CdHgO$_2$ (0 1 0) (C2/m, No. 12)
functional: r²SCAN+rVV10
surface energy: 0.97 J/m²

dysprosium aluminum silicide (DyAl2Si2) (P-3m1, no. 164)
functional: r²SCAN
density: 4.56 g/cm³
energy above competing phases: -9 meV/atom
states at Fermi level: 0.30 per eV per atom

AcBaNa$_3$O$_4$ (Cm, No. 8)
functional: r²SCAN
energy of formation: -2.28 eV per atom

Ni2ZnGe (Fm-3m)
functional: r²SCAN
density: 8.99 g/cm³
energy above competing phases: 48 meV/atom
cohesive energy: 3.87 eV/atom
states at Fermi level: 0.44 per eV per atom

yuanjiangite (SnAu), (10$\bar{1}$1) facet
functional: GGA-PBE
surface energy: 0.56 J/m²

Pd$_3$Hf (Pm$\bar{3}$m, No. 221)
functional: r²SCAN
density: 13.10 g/cm³
energy above competing phases: 16 meV/atom
cohesive energy: 5.53 eV/atom
states at Fermi level: 0.13 per eV per atom

Si: the Si(001) surface with 1 Ge, 1 P and 3 H added, structure 869654
functional: PBEsol
energy from the start: -1.84 eV

alpha-tin(II) selenide (Pnma, No. 62)
functional: r²SCAN+rVV10
theoretical least direct gap: 0.85 eV
experiment: smallest direct gap 1.2 eV (orthorhombic, 300 K)

Be$_{15}$CaS$_{16}$ (I$\bar{4}$3m, No. 217)
functional: r²SCAN
net moment: 0.00 μB per atom

Os$_3$Pd/Os(0001) system under conditions of 350 °C and 100 Pa
functional: RPBE
lowest exchange energy with the second layer: 1.25 eV
barrier of OH + H: 1.07 eV

Heusler FeRu$_2$Si
functional: r²SCAN
volume: 12.7 Å³ per atom

Be-doped BAs (10^18.6 cm⁻³) grown at 900 °C with an anion share of 0.4
functional: HSE (25% exact exchange, 33% in cubic BN) defect energies in mass action
remark: in holes, at the solubility limit
log10 of the doping limit per cm³: 19.04